DFT results

PBEsol gives ZnMgO2 [Cm] (-2% uniaxial strain parallel to [100]) a lattice constant a of 11.48 Å, a lattice constant b of 3.294 Å, a lattice constant c of 5.618 Å, a density of 4.293 g/cm³, a mean distance to the nearest neighbour of 1.965 Å and a shortest distance from O to its first shell of neighbours of 1.959 Å.
PET-OMat-S (machine-learned potential) predicts that AlGa2In2N5 [R3m] (+1% uniaxial strain parallel to [11-20]) has a volume of 10.9 Å³ per atom.
HSE06@PBE gives HfSiC2 [R3m] (-2% biaxial strain in the (0001) plane) a calculated band gap of 1.98 eV.
PBEsol predicts that ZnCr4SiC2 [P-6m2] (under biaxial strain of -1.6% in the (0001) plane) has a density of states within about 0.2 eV of the Fermi level of 0.717 states/eV per atom, an energy relative to the unstrained cell of 6.628 meV/atom and a mean in-plane stress, positive in tension of -5.923 GPa.
PBE predicts that TmCo2C [P6222] has a volume of 12.3 Å³ per atom.
PET-OMAD-S (machine-learned potential) predicts that hcp Ag (relaxed from hcp) has a shear modulus (Hill average) of 40.89 GPa, a Young's modulus (Hill average) of 109.6 GPa, an energy relative to the fcc structure of 6.94 meV/atom, a Poisson's ratio (Hill average) of 0.341, a longitudinal speed of sound in a polycrystal of 3.966 km/s and a transverse speed of sound in a polycrystal of 1.949 km/s. In experiments on Ag (Fm-3m), the longitudinal speed of sound is 3.6 km/s (approximate) and the transverse speed of sound is 1.61 km/s (isotropic). In experiments on Ag (fcc, Fm-3m), the shear modulus is 30.3 GPa and the Young's modulus is 82.7 GPa. In experiments on Ag (phase not stated), the Poisson's ratio is 0.37 (drawn, annealed).
PBEsol predicts that GaInP2 [P-4m2] (in the InGaAs2 lattice) (remark: doubtful) has an elastic constant C44 of 44.19 GPa, a Poisson's ratio (Hill average) of 0.147, a longitudinal speed of sound in a polycrystal of 4.666 km/s, a transverse speed of sound in a polycrystal of 3.003 km/s and an elastic Debye temperature of 334.1 K.
HSEsol predicts that t-ZrO2 has a calculated band gap of 5.66 eV. Experimentally, it has a band gap of 5.8 eV (tetragonal).